HSE06 predicts that Ba$_{2}$NiSi$_{3}$ (barium nickel silicide) (P$\bar{6}$2m) has a density of states within about 0.4 eV of the Fermi energy of 0.279 states/eV per atom.
r2SCAN predicts that a (110) slab of intermetallic Mn$_{3}$Co$_{5}$Ni$_{2}$ (P4/mmm) (film thickness 3.4 Å) (remark: not the ground state) has a computed energy gap of 0.00 eV.
PET-OMAD-S+D3(BJ) (machine-learned potential) predicts that B on the Sb site (B$_{\mathrm{Sb}}$) in rhombohedral antimony tritelluride (R$\bar{3}$m) (1/14 substitution) has a substitution energy E$_{sub}$ of 2.42 eV.
r2SCAN gives intermetallic YV$_{2}$Pd$_{9}$ (P4/mmm) (remark: doubtful) a density of states within about 0.4 eV of the Fermi energy of 0.722 states/eV per atom and a spin polarization P close to the Fermi level of 42.71 %.